Compound & System & Functional & Remark & QCC C_Q for Zn-67 [MHz] \\
\hline
a-InGaZnO4 & Zn atom (bonded to 4 O; 2.60 Å from the defect) at an O vacancy holding one H (charge +1; as H on metal; the missing O was bonded to 2 Ga and 2 Zn; nearest metals Zn at 1.7 Å, Ga at 1.7 Å, Ga at 2.3 Å, Zn at 2.6 Å and Zn at 3.6 Å) & HSE06 on r2SCAN geometries & such values missed their lab check; a learned potential made the glass & 41.5 \\